Task: estimate the HSE06 result for a pair made of a La substitutional on Zr and a Sr substitutional on Hf (La_Zr–Sr_Hf) in ordered Hf0.5Zr0.5O2 [Pc, no. 7] (polar orthorhombic phase, Hf and Zr in alternate (001) planes, charge 0, spin 1/2, about C1 symmetry, nucleus: O with 1 Zr at 2.03 Å, 1 Hf at 2.07 Å, 1 O at 2.26 Å and 1 La at 2.59 Å, 2.26 Å from the atom with the most spin) (remark: the defect's images may have set the spin's place).
Answer: isotropic ¹⁷O hyperfine coupling a -49.0 MHz, axial ¹⁷O hyperfine coupling b (A∥ = a + 2b) -69.2 MHz, quadrupole coupling eQVzz/h of ¹⁷O -7.25 MHz, field-gradient asymmetry η 0.44, net spin on the atom (in its Voronoi cell) 0.431 electrons and net s spin on the atom (in its PAW sphere) 0.009 electrons

Q: What does r2SCAN on HSE06 geometries give for B on Si's site next to a vacancy of O in HfSiO4 [I41/amd] (charge 0, spin 1/2, about Cs symmetry, nucleus: O with 1 B at 1.39 Å and 2 Hf at 2.25 Å, 4.42 Å from the atom with the most spin) (remark: in a test radical the isotropic part was over 25% off the all-electron value)?
A: The isotropic ¹⁷O hyperfine coupling a is -10.3 MHz and the axial ¹⁷O hyperfine coupling b (A∥ = a + 2b) is -3.64 MHz.